Computed values

crystal & symmetry & system & theory & remark & result \\
\hline
Cd$_2$HgMgS$_4$ & Pmm2 & - & DFT-PBEsol & - & elastic Debye temperature θ$_D$ 216.2 K \\
Cu$_3$AsSe$_3$S & R3m & - & DFT-PBEsol & - & density of states within about 0.4 eV of the Fermi energy 0.456 states/eV per atom; isotropic shear modulus μ (Hill approximation) 21.37 GPa; VRH-averaged elastic modulus E 58.58 GPa; Γ-point frequency of the computational cell's topmost phonon branch 310.0 1/cm; mixing enthalpy with respect to P$\bar{4}$3m Cu$_3$AsS$_4$ and P$\bar{4}$3m Cu$_3$AsSe$_4$ 3.676 meV atom⁻¹; VRH Poisson's ratio 0.370 \\
Al$_5$As$_4$Sb & I$\bar{4}$ & +0.8% uniaxial strain along [001] & DFT-PBEsol & - & volume per atom 24.1 Å^3/atom \\
V2W2CN & I-4m2 & - & DFT-r2SCAN & - & room-temperature resistivity 26.7 μΩ-cm \\
Hf$_3$SnH & Pm$\bar{3}$m & - & BEEF-vdW & without LO-TO splitting & highest-frequency Γ mode without LO–TO splitting 825 1/cm \\
Sr$_2$SeTe & R3m & - & TPSSh & - & computed band-gap energy 2.47 eV \\
Pb$_3$SnO & Pm$\bar{3}$m & - & DFT-PBEsol & - & incompressibility 62 GPa \\
ZrTaAg & P4/nmm & - & EAM (force field) & - & volume per atom 19.5 Å^3/atom \\